Relaxed structures from a DFT study of Ge on Al's site at the Sb core of the 30° Shockley partial in AlSb (F-43m)

They can include metastable forms and reference structures, such as a clean host or a free molecule. Learned potentials proposed many of the starting structures, and made any amorphous part.

The defect in the dipole's cell (Al287GeSb288, charge -2, net moment 1 μB), relaxed in r2SCAN:
576
Lattice="23.3494 -21.4254 1.0394 22.1577 21.4254 -0.9375 0 0 17.4789" pbc="T T T"
Sb 13.619 10.245 -0.403
Al 16.159 11.129 -0.265
Al 31.307 11.178 -0.333
Sb 18.736 6.682 -0.216
Sb 26.321 6.678 -0.181
Al 21.263 7.565 -0.179
Al 28.834 7.573 -0.24
Sb 21.24 10.241 -0.192
Sb 28.805 10.246 -0.243
Al 23.765 11.132 -0.186
Sb 16.187 13.811 -0.235
Al 18.727 14.697 -0.155
Al 26.296 14.708 -0.182
Al 26.391 4.004 -0.122
Sb 23.774 13.807 -0.146
Sb 18.793 17.373 -0.061
Sb 26.339 17.379 -0.097
Al 24.007 0.436 0.035
Al 21.333 18.28 -0.03
Sb 13.995 -0.456 0.086
Al 29.274 -3.119 0.249
Al 14.121 -3.12 0.251
Sb 31.917 -7.568 0.419
Sb 11.651 -4.065 0.364
Sb 34.467 -3.912 0.413
Al 11.662 -6.714 0.458
Al 34.448 -6.618 0.521
Sb 9.146 -7.591 0.639
Al 6.695 -3.107 0.775
Al 37.027 -3.067 0.91
Sb 6.788 -0.435 0.965
Al 4.317 0.466 1.019
Sb 44.875 -0.465 1.188
Al 42.386 0.447 1.243
Sb 4.628 3.132 1.323
Sb 37.192 -0.406 1.368
Al 7.216 3.963 1.412
Sb 7.255 6.658 1.503
Al 37.583 4.08 1.616
Sb 37.627 6.741 1.654
Al 9.803 7.529 1.696
Sb 10.27 -0.583 1.833
Sb 12.431 3.038 1.834
Sb 35.074 3.262 1.807
Al 32.593 7.638 1.801
Sb 32.573 10.299 1.827
Al 12.349 11.165 1.758
Al 14.947 3.984 1.948
Sb 14.913 6.67 1.864
Sb 30.102 6.689 1.935
Sb 17.436 10.243 1.933
Al 30.164 4.012 2.001
Sb 22.533 6.673 2.013
Al 17.445 7.562 1.955
Al 25.053 7.564 2.004
Sb 25.025 10.237 1.995
Al 19.969 11.13 1.99
Al 27.543 11.133 1.951
Sb 19.989 13.808 2.031
Sb 27.541 13.804 1.989
Al 22.52 14.704 2.049
Sb 32.743 -0.453 2.115
Sb 20.077 3.113 2.061
Sb 27.66 3.111 2.066
Al 22.598 3.998 2.076
Sb 22.579 17.379 2.143
Al 25.111 18.289 2.114
Sb 25.31 -0.459 2.214
Sb 17.699 -0.445 2.246
Al 20.211 0.441 2.22
Al 27.818 0.438 2.176
Al 12.663 0.373 2.254
Sb 20.401 -18.298 2.397
Al 22.925 -17.394 2.364
Sb 22.999 -14.717 2.443
Al 22.997 -6.689 2.443
Sb 22.935 -4.016 2.366
Al 17.853 -3.116 2.38
Al 25.456 -3.131 2.375
Al 17.98 -13.803 2.503
Al 25.53 -13.828 2.457
Sb 17.984 -11.133 2.526
Sb 25.555 -11.149 2.482
Al 28.09 -10.27 2.532
Al 20.501 -10.248 2.479
Sb 20.477 -7.575 2.456
Sb 28.08 -7.59 2.497
Al 15.412 -6.68 2.528
Sb 15.347 -4.01 2.462
Sb 30.569 -4.015 2.476
Al 33.094 -3.078 2.528
Al 30.612 -6.693 2.578
Ge 10.412 -3.126 2.623
Al 35.055 0.722 2.615
Sb 33.173 -11.192 2.688
Al 12.93 -10.232 2.651
Sb 12.897 -7.56 2.662
Sb 35.72 -7.56 2.739
Al 7.898 -6.72 2.851
Sb 7.885 -4.062 2.933
Al 38.269 -6.703 2.979
Sb 38.327 -4.023 3.07
Al 40.89 -3.146 3.172
Sb 3.111 -0.453 3.224
Al 8.219 0.397 3.153
Al 0.613 0.451 3.299
Sb 41.143 -0.476 3.408
Al 38.649 0.397 3.507
Sb 8.493 3.061 3.614
Sb 38.805 3.098 3.748
Al 36.368 7.632 3.848
Al 11.067 3.893 3.942
Sb 11.079 6.604 3.917
Al 33.872 4.189 4.001
Sb 33.833 6.828 3.991
Al 13.609 7.543 4.024
Sb 13.617 10.243 3.969
Al 31.316 11.154 4.038
Al 28.838 7.576 4.126
Sb 28.804 10.246 4.126
Al 16.155 11.133 4.106
Sb 16.18 13.819 4.138
Sb 16.255 3.103 4.17
Sb 31.431 3.111 4.171
Al 18.784 3.994 4.227
Al 26.389 4 4.244
Sb 18.727 6.672 4.154
Sb 26.325 6.675 4.186
Al 21.257 7.559 4.191
Sb 21.238 10.236 4.176
Al 23.764 11.13 4.184
Sb 23.776 13.807 4.223
Al 18.722 14.699 4.218
Al 26.3 14.707 4.192
Al 31.525 0.414 4.324
Sb 23.879 3.108 4.268
Sb 18.781 17.376 4.319
Sb 26.345 17.383 4.282
Al 21.322 18.282 4.341
Sb 21.527 -0.454 4.394
Sb 29.028 -0.461 4.404
Al 16.392 0.433 4.421
Al 24.033 0.436 4.383
Sb 24.175 -18.294 4.54
Al 21.654 -3.125 4.536
Sb 13.872 -0.472 4.525
Al 19.15 -17.401 4.598
Al 26.72 -17.397 4.553
Sb 26.793 -14.717 4.643
Al 21.741 -13.826 4.634
Sb 24.268 -7.584 4.636
Al 19.207 -6.686 4.636
Sb 19.144 -4.015 4.559
Sb 26.739 -4.028 4.581
Al 29.262 -3.124 4.625
Sb 19.221 -14.721 4.669
Al 29.339 -13.844 4.713
Sb 29.369 -11.155 4.73
Sb 21.76 -11.148 4.66
Al 24.285 -10.26 4.663
Al 16.722 -10.244 4.716
Sb 16.695 -7.576 4.695
Al 26.796 -6.703 4.668
Al 14.081 -3.134 4.659
Sb 14.21 -11.135 4.802
Al 31.909 -10.263 4.847
Sb 31.921 -7.564 4.788
Sb 34.484 -3.91 4.777
Al 11.637 -6.685 4.878
Al 34.454 -6.617 4.887
Sb 11.596 -4.017 4.944
Sb 9.14 -7.609 5.019
Al 6.713 -3.136 5.168
Al 35.111 0.723 5.229
Al 37.066 -3.101 5.257
Sb 6.921 -0.464 5.338
Al 4.418 0.452 5.408
Sb 44.834 -0.461 5.563
Al 42.334 0.447 5.639
Sb 37.419 -0.473 5.715
Sb 4.637 3.128 5.695
Al 7.203 3.996 5.776
Al 37.607 4.085 5.947
Sb 7.252 6.681 5.872
Sb 37.633 6.745 6.007
Sb 35.117 3.239 6.129
Al 9.803 7.537 6.066
Al 12.348 11.168 6.128
Sb 12.396 3.033 6.214
Sb 14.901 6.654 6.237
Al 32.585 7.637 6.206
Sb 32.572 10.292 6.214
Al 14.938 3.964 6.323
Al 30.153 4.012 6.337
Sb 30.094 6.687 6.305
Al 17.438 7.551 6.324
Sb 17.431 10.233 6.299
Al 27.539 11.12 6.324
Sb 20.087 3.112 6.426
Sb 27.65 3.109 6.434
Al 22.606 3.998 6.444
Sb 22.535 6.672 6.38
Al 25.055 7.559 6.37
Sb 25.02 10.232 6.364
Al 19.966 11.122 6.359
Sb 19.987 13.799 6.396
Sb 27.526 13.788 6.367
Al 22.517 14.699 6.417
Sb 32.96 -0.392 6.469
Sb 22.569 17.375 6.508
Al 25.096 18.288 6.485
Sb 17.763 -0.459 6.569
Sb 25.28 -0.465 6.593
Al 20.259 0.441 6.562
Al 27.776 0.435 6.572
Al 22.919 -17.396 6.735
Sb 22.931 -4.019 6.733
Al 17.881 -3.131 6.742
Al 25.45 -3.135 6.744
Sb 20.39 -18.298 6.77
Sb 22.996 -14.717 6.813
Al 25.528 -13.825 6.827
Al 20.502 -10.248 6.847
Sb 20.476 -7.576 6.823
Al 22.994 -6.692 6.812
Sb 15.383 -4.04 6.816
Sb 30.594 -3.992 6.84
Al 12.641 0.398 6.766
Al 17.985 -13.801 6.865
Sb 17.985 -11.133 6.891
Sb 25.556 -11.145 6.852
Al 28.093 -10.265 6.905
Sb 28.089 -7.581 6.868
Al 15.432 -6.708 6.889
Al 30.623 -6.677 6.946
Al 33.125 -3.042 6.886
Al 12.947 -10.293 7.006
Sb 12.936 -7.64 6.996
Sb 33.173 -11.187 7.058
Sb 35.715 -7.557 7.111
Al 7.881 -6.749 7.23
Al 10.383 -3.252 7.21
Sb 7.873 -4.095 7.336
Al 38.262 -6.699 7.359
Sb 38.307 -4.016 7.465
Al 40.867 -3.134 7.55
Sb 3.11 -0.454 7.563
Al 0.62 0.454 7.636
Al 8.009 0.456 7.631
Sb 41.048 -0.456 7.813
Sb 10.39 -0.657 7.865
Al 38.547 0.478 7.958
Sb 8.463 3.098 7.987
Sb 38.785 3.152 8.13
Al 36.375 7.6 8.217
Al 11.061 3.903 8.332
Al 33.869 4.059 8.345
Sb 11.07 6.611 8.291
Sb 13.615 10.242 8.337
Sb 33.858 6.729 8.351
Al 13.607 7.544 8.396
Al 31.303 11.151 8.411
Sb 16.28 3.105 8.535
Sb 31.393 3.134 8.531
Sb 18.735 6.68 8.523
Al 28.832 7.561 8.499
Sb 21.236 10.238 8.547
Sb 28.799 10.232 8.498
Al 16.156 11.126 8.474
Sb 16.184 13.809 8.503
Al 31.606 0.472 8.612
Sb 23.881 3.106 8.64
Al 18.801 4.004 8.592
Al 26.392 4 8.616
Sb 26.318 6.672 8.557
Al 21.263 7.563 8.559
Al 23.762 11.128 8.554
Sb 23.765 13.802 8.596
Al 18.723 14.695 8.582
Al 26.286 14.7 8.566
Sb 29.099 -0.452 8.739
Sb 18.784 17.371 8.676
Sb 26.312 17.372 8.656
Al 21.321 18.28 8.706
Sb 14.107 -0.496 8.84
Sb 21.518 -0.456 8.77
Al 16.565 0.442 8.763
Al 24.02 0.434 8.763
Sb 24.176 -18.292 8.908
Al 26.72 -17.397 8.925
Sb 19.153 -4.021 8.932
Sb 26.747 -4.02 8.947
Al 21.66 -3.127 8.908
Al 19.148 -17.393 8.973
Sb 19.217 -14.714 9.041
Sb 26.791 -14.717 9.011
Al 21.738 -13.822 9.004
Sb 21.76 -11.145 9.03
Al 24.285 -10.256 9.032
Sb 24.271 -7.58 9.005
Al 19.209 -6.693 9.008
Al 26.8 -6.697 9.036
Al 14.14 -3.176 9.017
Al 29.274 -3.12 8.987
Al 29.339 -13.849 9.095
Sb 29.367 -11.159 9.105
Al 16.72 -10.26 9.088
Sb 16.698 -7.591 9.069
Sb 14.211 -11.165 9.178
Al 31.906 -10.263 9.219
Sb 31.916 -7.565 9.16
Al 11.696 -6.861 9.226
Sb 34.466 -3.91 9.152
Al 34.448 -6.616 9.26
Sb 11.71 -4.237 9.253
Sb 9.144 -7.623 9.39
Al 6.663 -3.132 9.542
Al 37.027 -3.065 9.648
Sb 6.734 -0.451 9.775
Al 4.275 0.47 9.808
Sb 44.861 -0.463 9.905
Al 42.375 0.45 9.97
Sb 37.192 -0.404 10.104
Sb 4.617 3.134 10.077
Al 7.2 3.974 10.184
Sb 7.249 6.665 10.256
Al 37.582 4.079 10.355
Sb 37.626 6.739 10.395
Al 9.798 7.533 10.446
Sb 35.073 3.261 10.547
Al 32.592 7.623 10.542
Al 12.347 11.166 10.497
Sb 12.445 3.058 10.57
Sb 14.916 6.673 10.604
Sb 32.577 10.279 10.569
Al 14.971 3.99 10.688
Al 30.162 4.005 10.741
Sb 30.099 6.68 10.676
Al 17.45 7.563 10.694
Al 25.056 7.563 10.743
Sb 17.434 10.242 10.672
Sb 25.023 10.235 10.734
Al 19.967 11.128 10.73
Al 27.542 11.125 10.692
Sb 27.535 13.793 10.731
Sb 20.091 3.115 10.797
Sb 27.658 3.108 10.805
Al 22.608 4.002 10.813
Sb 22.537 6.675 10.751
Sb 19.98 13.805 10.77
Al 22.509 14.699 10.79
Sb 10.445 -0.688 10.871
Sb 32.741 -0.453 10.856
Al 27.816 0.435 10.916
Sb 22.552 17.373 10.883
Al 25.076 18.284 10.861
Sb 17.793 -0.458 10.974
Sb 25.308 -0.46 10.953
Al 12.843 0.424 10.988
Al 20.278 0.446 10.952
Sb 20.396 -18.296 11.136
Al 22.92 -17.392 11.103
Sb 22.941 -4.016 11.104
Al 17.898 -3.131 11.116
Al 25.459 -3.131 11.113
Sb 22.995 -14.715 11.182
Al 17.979 -13.805 11.242
Al 25.527 -13.826 11.197
Sb 25.552 -11.148 11.222
Al 20.501 -10.249 11.218
Sb 20.479 -7.577 11.196
Sb 28.078 -7.589 11.24
Al 22.998 -6.69 11.182
Sb 15.406 -4.046 11.2
Sb 30.567 -4.014 11.216
Sb 17.984 -11.136 11.267
Al 28.088 -10.27 11.278
Al 15.441 -6.715 11.264
Al 30.61 -6.692 11.319
Al 33.093 -3.077 11.268
Sb 33.171 -11.189 11.429
Al 12.957 -10.32 11.391
Sb 12.957 -7.675 11.403
Al 10.435 -3.309 11.399
Al 35.055 0.722 11.355
Sb 35.718 -7.559 11.478
Al 7.889 -6.733 11.595
Al 38.267 -6.703 11.717
Sb 7.897 -4.075 11.679
Sb 38.323 -4.023 11.809
Al 40.885 -3.145 11.911
Al 8.179 0.373 11.947
Sb 3.025 -0.459 11.965
Al 0.551 0.459 12.031
Sb 41.139 -0.475 12.141
Al 38.647 0.399 12.245
Sb 8.519 3.037 12.354
Sb 38.802 3.1 12.491
Al 36.374 7.616 12.601
Al 11.095 3.887 12.705
Al 33.872 4.185 12.743
Sb 11.082 6.6 12.655
Sb 33.834 6.823 12.735
Sb 13.616 10.245 12.707
Al 13.612 7.546 12.765
Al 16.155 11.134 12.846
Al 31.317 11.149 12.776
Sb 16.281 3.112 12.907
Sb 31.43 3.11 12.914
Sb 18.737 6.68 12.893
Sb 26.326 6.675 12.926
Al 21.264 7.564 12.93
Al 28.839 7.573 12.866
Sb 21.239 10.239 12.916
Sb 28.806 10.242 12.865
Al 23.764 11.13 12.923
Sb 16.177 13.819 12.878
Al 26.291 14.704 12.93
Sb 23.881 3.109 13.009
Al 18.803 4.005 12.964
Al 26.391 4.001 12.984
Sb 23.77 13.804 12.962
Al 18.718 14.699 12.959
Sb 26.329 17.375 13.011
Sb 29.024 -0.461 13.147
Al 16.512 0.444 13.129
Al 24.043 0.438 13.13
Al 31.523 0.413 13.066
Sb 18.771 17.375 13.06
Al 21.309 18.281 13.085
Sb 14.039 -0.472 13.213
Sb 21.541 -0.452 13.15
Sb 24.162 -18.29 13.282
Al 19.145 -17.399 13.338
Al 26.708 -17.392 13.306
Sb 19.165 -4.017 13.307
Sb 26.736 -4.025 13.324
Al 21.67 -3.124 13.279
Sb 19.218 -14.719 13.412
Sb 26.786 -14.713 13.385
Al 21.737 -13.824 13.375
Sb 21.756 -11.146 13.403
Al 24.282 -10.258 13.404
Sb 16.704 -7.583 13.449
Sb 24.265 -7.582 13.378
Al 19.215 -6.688 13.382
Al 26.794 -6.701 13.409
Al 14.127 -3.148 13.369
Al 29.26 -3.124 13.367
Al 29.337 -13.851 13.472
Sb 29.368 -11.16 13.476
Al 16.726 -10.25 13.463
Sb 31.92 -7.565 13.529
Sb 34.484 -3.91 13.518
Sb 14.22 -11.156 13.568
Al 31.907 -10.264 13.59
Al 11.683 -6.777 13.578
Al 34.453 -6.617 13.628
Sb 11.67 -4.133 13.583
Sb 9.153 -7.616 13.753
Al 6.684 -3.119 13.896
Al 37.066 -3.101 13.999
Al 35.113 0.721 13.971
Sb 6.79 -0.447 14.096
Al 4.32 0.461 14.133
Sb 44.807 -0.461 14.309
Al 42.315 0.447 14.381
Sb 4.631 3.126 14.435
Sb 37.423 -0.474 14.457
Al 7.225 3.939 14.541
Sb 7.259 6.641 14.615
Al 37.608 4.084 14.695
Sb 37.634 6.745 14.765
Al 9.804 7.525 14.808
Sb 10.294 -0.593 14.894
Sb 12.447 3.043 14.948
Sb 35.117 3.238 14.872
Al 32.586 7.643 14.947
Al 12.347 11.165 14.868
Sb 14.916 6.672 14.973
Sb 30.095 6.691 15.047
Sb 17.436 10.243 15.039
Sb 32.574 10.299 14.956
Al 14.961 3.988 15.059
Al 30.152 4.015 15.079
Sb 22.539 6.677 15.121
Al 17.449 7.563 15.063
Al 25.059 7.565 15.111
Sb 25.027 10.238 15.103
Al 19.97 11.127 15.099
Al 27.545 11.133 15.06
Sb 19.988 13.803 15.136
Sb 27.541 13.802 15.098
Sb 32.961 -0.392 15.209
Sb 20.09 3.118 15.169
Sb 27.65 3.111 15.176
Al 22.608 4.002 15.185
Al 22.517 14.699 15.157
Sb 22.57 17.373 15.245
Al 25.096 18.285 15.219
Sb 17.769 -0.45 15.335
Sb 25.277 -0.462 15.345
Al 20.263 0.447 15.317
Al 27.774 0.437 15.317
Al 12.681 0.377 15.353
Sb 20.383 -18.298 15.511
Al 22.91 -17.392 15.478
Sb 22.931 -4.016 15.484
Al 17.89 -3.122 15.479
Al 25.449 -3.132 15.489
Sb 22.992 -14.714 15.554
Al 17.984 -13.799 15.611
Al 25.524 -13.822 15.569
Sb 17.984 -11.13 15.642
Sb 25.555 -11.143 15.592
Al 28.092 -10.263 15.646
Al 20.501 -10.246 15.593
Sb 20.474 -7.573 15.574
Sb 28.089 -7.58 15.608
Al 15.431 -6.693 15.633
Al 22.993 -6.689 15.557
Sb 15.395 -4.025 15.558
Sb 30.594 -3.992 15.581
Al 33.124 -3.043 15.626
Al 30.623 -6.677 15.687
Al 10.384 -3.1 15.704
Sb 33.172 -11.196 15.797
Al 12.947 -10.28 15.76
Sb 12.935 -7.625 15.761
Sb 35.715 -7.559 15.851
Al 7.894 -6.711 15.953
Sb 7.908 -4.055 16.039
Al 38.261 -6.7 16.1
Sb 38.306 -4.017 16.207
Al 40.867 -3.136 16.295
Sb 3.069 -0.458 16.304
Al 8.26 0.349 16.318
Al 0.593 0.457 16.381
Sb 41.051 -0.458 16.565
Al 38.549 0.474 16.704
Sb 8.515 3.03 16.733
Sb 38.786 3.148 16.874
Sb 11.082 6.603 17.025
Al 36.369 7.621 16.969
Al 11.082 3.891 17.063
Al 33.87 4.065 17.086
Sb 33.858 6.736 17.093
Al 13.611 7.547 17.133
Sb 16.274 3.114 17.276
Sb 31.395 3.138 17.271
Al 18.795 4.006 17.334
Al 31.608 0.474 17.352
Sb 23.879 3.109 17.383
Sb 21.5 -0.452 17.532
Sb 29.102 -0.451 17.481
Al 16.474 0.444 17.49
Sb 24.174 -18.291 17.644
Al 19.147 -17.394 17.716
Al 26.719 -17.394 17.661
Sb 26.792 -14.715 17.748
Al 21.739 -13.822 17.747
Sb 24.272 -7.579 17.746
Sb 19.136 -4.01 17.685
Sb 26.747 -4.018 17.69
Al 21.648 -3.123 17.654
Sb 19.219 -14.715 17.784
Al 29.344 -13.857 17.825
Sb 29.37 -11.165 17.84
Sb 21.761 -11.145 17.772
Al 24.286 -10.256 17.774
Al 16.714 -10.244 17.834
Sb 16.685 -7.574 17.821
Al 19.199 -6.683 17.755
Al 26.801 -6.695 17.776
Sb 14.2 -11.137 17.94
Al 31.907 -10.267 17.956
